{"compound": "Y diffusion in bulk fcc Rh", "method": "PBEsol", "remark": "the same calculation in r2SCAN missed its lab check", "migration barrier of the pair of substitutional Y and a vacancy on Rh sites [eV]": 1.94}